DFT results

r2SCAN with HSE06 band edges run on rutile tin dioxide, gold dopant on a tin site (Au_Sn) (remark: a further charge may be stable) finished: highest stable charge q = 1 e, lowest stable defect charge state = 0.00 e